{"compound": "cubic perovskite SrSiO3", "system": "Ti replacing Sr, 1 out of 8", "method": "DFT (r2SCAN)", "remark": "doubtful", "net spin moment of the cell [μB]": 2, "largest spin moment on one atom [μB]": 1.639}
{"compound": "KCdCl3", "space_group": "Imma", "method": "hybrid DFT (HSE06)", "calculated widest gap near the Fermi level [eV]": 3.690, "calculated gap between filled and empty levels [eV]": 3.690}
{"compound": "Ni3PdPtFe5", "space_group": "Amm2", "method": "EAM (force field)", "volume [Å³/atom]": 11.9}
{"compound": "MoSi2-type PdTi2", "system": "Be replacing Pd, 1 out of 9", "method": "r²SCAN+SOC", "density of states within about 0.4 eV of the Fermi level [states/eV per atom]": 0.716}
{"compound": "Ba2SrFeO6", "space_group": "I4/m", "method": "DFT (r2SCAN)", "remark": "doubtful", "density of states within about 0.2 eV of the Fermi level [states/eV per atom]": 0.448, "spin polarisation near the Fermi level [%]": -99.97, "largest spin moment on one atom [μB]": 2.428}
{"compound": "ScAlGe", "space_group": "C2/m", "method": "DFT (r2SCAN)", "calculated band gap [eV]": 0.00}
{"compound": "TlSr", "system": "thin film exposing the (110) face, around 8 Å in thickness", "method": "MS1", "work function [eV]": 3.20}
{"compound": "ZrHf3O8", "space_group": "C2/m", "system": "neutral Hf vacancy (site 2 of 2), supercell of 36 atoms", "method": "BEEF-vdW", "net spin moment of the cell [μB]": 4, "largest spin moment on one atom [μB]": 0.685}
{"compound": "Ga4InNAs4", "space_group": "Cm", "method": "DFT (r2SCAN)", "formation energy [eV/atom]": -0.31}
{"compound": "SnAg5Mg4(110) slab", "space_group": "P4/mmm", "system": "9.6 Å thick", "method": "DFT (r2SCAN)", "density of states within about 0.2 eV of the Fermi level [states/eV per atom]": 0.311}
{"compound": "Hf2Zr2VN5", "space_group": "C2/m", "system": "(100) surface, 13.7 Å film", "method": "DFT (PBEsol)", "surface energy [J/m2]": 2.96}
{"compound": "InAg2Au6(010) slab", "space_group": "C2/m", "system": "8.3 Å thick", "method": "DFT (r2SCAN)", "remark": "doubtful", "density of states within about 0.2 eV of the Fermi level [states/eV per atom]": 0.321}